Computed values

hybrid DFT (HSE06) run on K4Na4SOSe2 in #107 finished: calculated band gap = 2.80 eV
hybrid DFT (HSE06) run on TiHfAu in P-3m1 finished: formation energy = -0.12 eV/atom
HSE06+D3 run on CSe2 (carbon diselenide) in #64, pressure: 6 GPa (remark: doubtful: two programs disagree under rVV10) finished: lattice constant a = 5.668 Å, lattice constant b = 5.182 Å
DFT (LDA) run on ordered Hf0.5Ti0.5RhAs in #115 finished: highest zone-centre vibration of the computed cell = 278.8 cm⁻¹
PET-OMat-S (machine-learned potential) run on ordered InP0.75As0.25 in #156 finished: elastic constant C44 = 25.13 GPa, Poisson's ratio (Hill average) = 0.272, Vickers hardness (empirical estimate) = 4.423 GPa, longitudinal speed of sound in a polycrystal = 4.420 km/s, transverse speed of sound in a polycrystal = 2.475 km/s, elastic Debye temperature = 272.6 K
PET-OMat-S (machine-learned potential) run on ZrRh2Cu in #123 finished: elastic constant C44 = 92.07 GPa, Poisson's ratio (Hill average) = 0.316, longitudinal speed of sound in a polycrystal = 5.259 km/s, transverse speed of sound in a polycrystal = 2.727 km/s, elastic Debye temperature = 368.0 K
DFT (r2SCAN) run on CaZrPbO5 in P-1 finished: lowest optical phonon at the zone centre (negative if imaginary) = 61.62 cm⁻¹, mean electronic relative permittivity = 4.758, long-wavelength refractive index (mean over directions) = 2.181
PBEsol+U run on Sc2ZnSnO6 in R3, -1% uniaxial strain along [0001] finished: calculated band gap = 3.38 eV
PET-OMAD-S (machine-learned potential) run on CuAgZn2 in Fm-3m finished: shear modulus (Hill average) = 22.86 GPa, Young's modulus (Hill average) = 64.37 GPa, elastic constant C11 = 119.4 GPa, elastic constant C12 = 115.0 GPa, elastic constant C44 = 66.05 GPa, Poisson's ratio (Hill average) = 0.408
PET-OMat-S (machine-learned potential) run on cubic titanium(IV) sulfide (remark: without LO-TO splitting) finished: highest zone-center phonon = 355 cm-1
DFT-PBEsol run on Au3Zn2Al in #65, pressure: 10 GPa finished: volume = 14.6 Å³/atom
DFT-PBEsol run on ordered Cs0.25K0.75HO in #1 finished: shear modulus (Hill average) = 11.53 GPa, Young's modulus (Hill average) = 30.19 GPa, highest zone-centre vibration of the computed cell = 3323 cm⁻¹, energy of mixing from CsHO and KHO in the Cmc21 structure = 18.79 meV/atom, Poisson's ratio (Hill average) = 0.309, longitudinal speed of sound in a polycrystal = 3.712 km/s
DFT (r2SCAN) run on MnCo2 in Fd-3m finished: density of states within about 0.2 eV of the Fermi level = 0.813 states/eV per atom, spin polarisation near the Fermi level = -64.48 %, largest spin moment on one atom = 3.827 μB
PET-OMat-S (machine-learned potential) run on BeAgVO4 in #82 finished: lowest optical phonon at the zone centre (negative if imaginary) = 62.13 cm⁻¹, mean lattice thermal conductivity at 300 K = 2.409 W/(m K), lattice thermal conductivity across the c axis at 300 K = 2.687 W/(m K), lattice thermal conductivity along the c axis at 300 K = 1.853 W/(m K), mean lattice thermal conductivity at 300 K with a single isotope of each element = 2.412 W/(m K)
DFT-PBEsol run on Co3NiSi8 in #221, +4.5% (110) biaxial strain, out-of-plane dimension fixed finished: density of states within about 0.4 eV of the Fermi level = 0.344 states/eV per atom, energy relative to the unstrained cell = 62.13 meV/atom, mean in-plane stress, positive in tension = 15.37 GPa
DFT-PBEsol run on HfZrCu in #107 finished: calculated band gap = 0.00 eV
PET-OMat-S (machine-learned potential) run on V6CN5 in #164 finished: bulk modulus = 287 GPa
DFT (r2SCAN) run on AuSb in P63/mmc finished: formation energy = 0.01 eV/atom
SevenNet-0 (machine-learned potential) run on YInF6 in Fm-3m finished: shear modulus (Hill average) = 31.74 GPa, Young's modulus (Hill average) = 84.61 GPa, elastic constant C11 = 204.0 GPa, elastic constant C12 = 24.55 GPa, elastic constant C44 = 13.02 GPa, Poisson's ratio (Hill average) = 0.333
hybrid DFT (HSE06) run on MoNiRu in P-6m2 finished: bulk modulus = 284 GPa
DD-r²SCANH run on AlS in Fmm2 finished: calculated smallest direct gap = 3.967 eV
TASK run on AgMg2BO4 in #121 finished: electron effective mass = 0.40 m_e
DFT (r2SCAN) run on YLuSi2O7 in #5 finished: volume = 12.8 Å³/atom
DFT (r2SCAN) run on TiIr3O8 in #148 finished: density of states within about 0.4 eV of the Fermi level = 0.444 states/eV per atom
HSE06+D3 run on C3BrN in P21/m, at 1 GPa finished: volume = 18.3 Å³/atom
DFT-PBEsol run on ordered KNa0.5Li0.5ZnTe2 in #21 finished: bulk modulus = 22 GPa
DFT (LDA) run on ordered Cd0.75Hg0.25S0.25Te0.75 in #156, uniaxially strained by -0.5% along [11-20] finished: volume = 30.8 Å³/atom
rVV10 run on MoN2F4 in #2, uniaxial strain ∥ [100]: +1.6%, transverse dimensions constant finished: largest spin moment on one atom = 1.196 μB, energy relative to the unstrained cell = 1.662 meV/atom, uniaxial stress, positive in tension = 2.088 GPa
DFT (LDA) run on HfTa2W3C6 in #123 (remark: doubtful: it includes the strain energy of another functional's geometry) finished: formation energy = -0.30 eV/atom
HISS run on BaSrBiI in R3m finished: calculated smallest direct gap = 1.918 eV, hole mass (harmonic mean over directions) = 0.522 m_e, shear modulus (Hill average) = 12.07 GPa, Young's modulus (Hill average) = 30.42 GPa, elastic constant C11 = 41.81 GPa, elastic constant C12 = 14.26 GPa
WC run on PdCu4Sb in F-43m finished: formation energy = -0.03 eV/atom
rVV10 run on Hf3S4Te2 in #12, (100)-plane biaxial strain: +2% finished: lattice constant a = 15.00 Å, lattice constant b = 3.814 Å, lattice constant c = 9.084 Å, density = 6.191 g/cm³, mean distance to the nearest neighbour = 2.622 Å, shortest distance from Hf to its first shell of neighbours = 2.517 Å